{"formula": "RbLi2BrCl2", "sg": "Immm, No. 71", "case": "uniaxial strain ε = -0.8% along [010]", "xc": "r2SCAN", "electron effective mass m* [m_0]": 0.41}
{"formula": "Li4TiS4", "sg": "I-42m, No. 121", "xc": "TASK", "electron effective mass m* [m_0]": 1.46}